formula, space group, system, functional, remark, result
ordered PtSe0.5Te0.5, -, "2D form, bilayer, parallel stacking, Se over Te", PBE+D3(BJ), -, lattice constant a 3.882 Å; mean distance to the nearest neighbour 2.531 Å; height between the outermost atoms 10.72 Å; spacing of the two layers' centres 6.830 Å
ordered NiSe0.5S0.5, #164, superlattice with a 2 + 2 repeat, PET-OMat-S (machine-learned potential), -, formation energy -0.24 eV per atom
VS2, -, "sheet, two layers, parallel, S over a deeper S", PBE+D3(BJ), -, density of states within about 0.2 eV of the Fermi level 0.697 states/eV per atom; binding energy of the two layers 0.598 J/m²
Hg2Cd2SeSTe2, #25, superlattice with a 2 + 2 repeat, DFT-PBE, -, calculated band gap 0.00 eV
WMoSeSTe2, P3m1, 1 + 1 superlattice, PBE+rVV10L, -, volume 22.2 Å³ per atom
Nb2LiNaO6, #146, superlattice with a 1 + 1 repeat, DFT-PBE, -, volume 11.8 Å³ per atom
PdAg, #156, superlattice with a 2 + 2 repeat, DFT-PBE, -, density 10.80 g/cm³; mean distance to the nearest neighbour 2.831 Å; lattice constant a 2.848 Å; lattice constant c 9.380 Å; mean distance from Ag to its 12 nearest neighbours 2.872 Å; mean distance from Pd to its 12 nearest neighbours 2.840 Å
Mo2NbTaS8, #6, superlattice with a 2 + 2 repeat, rVV10, -, density of states within about 0.4 eV of the Fermi level 0.541 states/eV per atom
CuRbS2, #63, -, r2SCAN+D3(BJ), -, electron effective mass 0.74 electron masses
Al2GaInP4, #6, superlattice with a 2 + 2 repeat, DFT (LDA), -, volume 21.1 Å³ per atom
CuRuRhNiAl4, Pmm2, 1 + 1 superlattice, WC, -, calculated band gap 0.00 eV
CoNi6Mn, #38, -, DFT-PBEsol, -, density of states within about 0.4 eV of the Fermi level 1.349 states/eV per atom; spin polarisation near the Fermi level -36.88 %; largest spin moment on one atom 2.958 μB
cubic BaZrO3, Pm-3m, -, DFT-PBE, doubtful, hole mass (harmonic mean over directions) 1.266 m_e
ZrSSe, #24, -, DFT-PBE, -, hole mass (harmonic mean over directions) 1.330 m_e
BiLaTe2F2, #156, superlattice with a 1 + 1 repeat, DFT-PBEsol, -, hole mass (harmonic mean over directions) 0.920 m_e; shear modulus (Hill average) 11.96 GPa; Young's modulus (Hill average) 33.08 GPa; highest zone-centre vibration of the computed cell 222.0 cm⁻¹; Poisson's ratio (Hill average) 0.383
NbTaScLaO8, #8, superlattice with a 2 + 2 repeat, HSE06+D3(BJ)-ATM, -, calculated band gap 4.38 eV
ZnAgMn6C2, #123, -, DFT-PBEsol, -, magnetic moment 1.47 μB per atom
La2Te2BrCl, #26, superlattice with a 1 + 1 repeat, DFT-PBE, -, mean distance from Br to its 12 nearest neighbours 3.494 Å
BiSbSe3, -, "2D form, two monolayers stacked with a 180° twist, selenium above antimony", rev-vdW-DF2, -, calculated band gap 0.39 eV
BiLiTe2, #141, -, HSE06@PBE, -, calculated band gap 0.65 eV
PbSnSi2Ge4, #156, superlattice with a 1 + 1 repeat, PET-OMAD-S (machine-learned potential), -, elastic constant C44 25.71 GPa
Li2NaKTe2, #51, superlattice with a 1 + 1 repeat, DFT (LDA), doubtful: it includes the strain energy of another functional's geometry, formation energy -1.05 eV per atom
Cu2OS, #115, -, DFT-PBEsol, -, calculated band gap 0.00 eV
Ni2PtPdCo2, #156, superlattice with a 1 + 1 repeat, PET-OMat-S (machine-learned potential), -, bulk modulus 195 GPa